According to r²SCAN+rVV10, Cs2Ag2SrI6 [C2/m] has a formation energy of -1.23 eV per atom.
At the r2SCAN level, C15 YPt₂ shows a colour CIELAB (L*) of 84, a colour CIELAB (a*) of -4, a colour CIELAB (b*) of 1 and a colour CIELAB (C*) of 5.
According to HSE06, BaCeNiS₃ [Cmcm, no. 63] has a sizes of the largest moments within atomic spheres (Ce) of 0.97 μB and a sizes of the largest moments within atomic spheres (Ni) of 0.92 μB.
According to r²SCAN+rVV10, ordered BaSe₀.₅S₀.₅ [R3m, no. 160] has an electron mass (in the ab plane) of 0.56 m_e and an electron mass (along c) of 0.59 m_e.
According to r²SCAN+U+rVV10, Mn(N₂H₅)₂(SO₄)₂ [P-1, no. 2] has an electrons per atom (filled shells, S 3p) of 1.2, a band centre from the valence band top (filled shells, S 3p) of -7.30 eV, an electrons per atom (filled shells, O 2p) of 4.9 and a band centre from the valence band top (filled shells, O 2p) of -4.08 eV.
According to r2SCAN, NaTiSn(PO4)3 [R3c] has an electrons per atom (filled shells, Ti 3d) of 1.9, a band centre from the valence band top (filled shells, Ti 3d) of -3.99 eV, an electrons per atom (filled shells, Sn 5s) of 0.5, a band centre from the valence band top (filled shells, Sn 5s) of -8.77 eV, an electrons per atom (filled shells, Sn 5p) of 0.9 and a band centre from the valence band top (filled shells, Sn 5p) of -6.07 eV.
According to r²SCAN+rVV10, C₁₈H₃₀CdN₄O₆S₂ [P-1, no. 2] has a bulk over shear modulus of 2.36, a longitudinal sound speed of 3.85 km/s, a transverse sound speed of 2.00 km/s, a mean sound speed of 2.24 km/s, a Debye temperature of 323 K and a minimum lattice thermal conductivity of 1.0 W/(m K).
At the HSE06 level, Fe₂(C₂O₄)(HPO₄)₂·2H₂O [P-1, no. 2] shows a calculated band gap of 4.13 eV.
At the r²SCAN+rVV10 level, Sr₃RhP₂ [Pnma, no. 62] shows a formation energy of -1.04 eV per atom.
According to HSE06, Cs₆Cr₂O₇ [P2₁/c, no. 14] has a calculated least direct gap of 3.42 eV.
At the r2SCAN level, Ti₄Fe₃Co [Pmmm, no. 47] shows a states at the Fermi level per eV per atom of its element (Ti 3d) of 0.30, a states at the Fermi level per eV per atom of its element (Fe 3d) of 0.42 and a states at the Fermi level per eV per atom of its element (Co 3d) of 0.25.
According to r2SCAN, Zr₂P [Cmmm, no. 65] has a states at the Fermi level of 0.67 per eV per atom.
At the r2SCAN level, UPd2Ge2 [I4/mmm] shows an interband ε2 (0.5 eV) of 71, an interband ε2 (0.75 eV) of 46, an interband ε2 (1 eV) of 30, an interband ε2 (1.25 eV) of 19, an interband ε2 (1.5 eV) of 16 and an interband ε2 (2 eV) of 14.
At the r2SCAN level, ZnGaBi [F-43m] shows an interband ε2 (0.5 eV) of 161, an interband ε2 (0.75 eV) of 376, an interband ε2 (1 eV) of 123, an interband ε2 (1.25 eV) of 43, an interband ε2 (1.5 eV) of 28 and an interband ε2 (2 eV) of 23.
At the HSE06 level, In₂GeF₆ [Fm-3m, no. 225] shows a calculated band gap of 4.50 eV.
According to r²SCAN+rVV10, C17H16N2S3 [P-1] has an electron density of states mass of 2.9 m_e, an effective density of conduction states at 300 K of 1.2e+20 per cm³, a distance to the next conduction band of 0.02 eV, a hole mass of 8.0 m_e, a hole density of states mass of 7.4 m_e and an effective density of valence states at 300 K of 5e+20 per cm³.
At the r²SCAN+U+rVV10 level, Mn(SO₄)₂ [C2/m, no. 12] shows a hole mass (at 6° from c) of 5.0 m_e, a hole mass (at 6° from the normal to the bc plane) of 15 m_e and a hole mass (along b) of 19 m_e.
According to r2SCAN, Cs₃NaMg₂Pb₂ [Pm, no. 6] has an energy above hull of 46 meV/atom, a cohesive energy of 1.72 eV/atom, a density of 3.98 g/cm³ and a formation energy with spin-orbit coupling of -0.221 eV/atom.
According to r2SCAN, Ho₃Si₃O₁₀F [P2₁/c, no. 14] has a field gradient Vzz (F) of -2.70 ×10²¹ V/m² and a field gradient's asymmetry (F) of 0.10.
At the r²SCAN+rVV10 level, Te₂Se [P6₃/mmc, no. 194] (remark: metallic, and in good metals electrons carry most of the heat) shows a bulk over shear modulus of 2.24, a longitudinal sound speed of 3.80 km/s, a transverse sound speed of 2.01 km/s, a mean sound speed of 2.25 km/s, a Debye temperature of 219 K and a minimum lattice thermal conductivity of 0.47 W/(m K).
At the r2SCAN level, Fr2AgGa3F12 [R-3m] shows a nearest neighbours (Ga–F) of 1.83 Å, a nearest neighbours (Ag–F) of 2.47 Å and a nearest neighbours (Fr–F) of 3.07 Å.
At the r²SCAN+U+rVV10 level, KCd₂MnBr₈ [P-1, no. 2] shows an effective density of valence states at 300 K of 9.3e+19 per cm³, a distance to the next valence band of its spin of 0.03 eV and a distance to the valence top of the other spin of 0.18 eV.
According to r2SCAN, La₄AlSn₈ [Pmm2, no. 25] has an electrons per atom (filled shells, La 5d) of 2.2, a band centre from the Fermi level (filled shells, La 5d) of -2.07 eV, an electrons per atom (filled shells, La 4f) of 0.1, a band centre from the Fermi level (filled shells, La 4f) of -1.40 eV, an electrons per atom (filled shells, Al 3p) of 2.0 and a band centre from the Fermi level (filled shells, Al 3p) of -4.41 eV.
At the r²SCAN+rVV10 level, BaSe2 [I41/amd] shows an electrons per atom (filled shells, Ba 5p) of 6.0, a band centre from the valence band top (filled shells, Ba 5p) of -12.95 eV, an electrons per atom (filled shells, Se 4p) of 4.8 and a band centre from the valence band top (filled shells, Se 4p) of -2.42 eV.